Computed values

AlGa₂N₃ [Cmc2₁, #36], -0.8% biaxial strain in the (001) plane / DFT-PBEsol / conduction-band effective mass: 0.23 mₑ
Mg2Cd2Zn3O7 [R3m] / BLYP+D3 (remark: doubtful: the gap is so narrow that the bands may be inverted) / conduction-band effective mass: 0.16 mₑ
tin carbide [P3m1, #156] / TASK / conduction-band effective mass: 0.09 mₑ
ordered W₀.₂₅Mo₀.₇₅S₂ [Imm2, #44], -0.5% biaxial strain in the (010) plane / GFN1-xTB (tight binding) (remark: doubtful: it relaxed to a cell whose proportions differ from the given one's by over 8%) / conduction-band effective mass: 0.86 mₑ
ordered PbS₀.₂Te₀.₈ [I4/mmm, #139] / PW91 / conduction-band effective mass: 0.18 mₑ
CdRbGeAs₂ [P1̄, #2], -3.6% uniaxial strain along [100] / DFT (LDA) / conduction-band effective mass: 0.33 mₑ
Sc2LaAlO6 [R3], on the lattice of Sc2InAlO6 / MS2 / conduction-band effective mass: 2.29 mₑ
GaTe, sheet / r2SCAN+D3(BJ) / conduction-band effective mass: 0.27 mₑ
6H-silicon carbide [P6₃mc, #186], +1.5% biaxial strain in the (0001) plane, other dimensions held / DFT-PBE / conduction-band effective mass: 0.42 mₑ [lab value: unstrained SiC (6H, P63mc): electron mass 0.69 m_e]
AlB₃N₄ [Imm2, #44], at 0.5 GPa / GFN1-xTB (tight binding) (remark: doubtful: it relaxed to a cell whose proportions differ from the given one's by over 8%) / conduction-band effective mass: 1.37 mₑ
AgCdPO₄ [Cmcm, #63], -1.5% biaxial strain in the (001) plane, other dimensions held / DFT-PBE / conduction-band effective mass: 0.33 mₑ
ScInAl2O6 [P-3m1], at 6 GPa / DFT (LDA) / conduction-band effective mass: 0.47 mₑ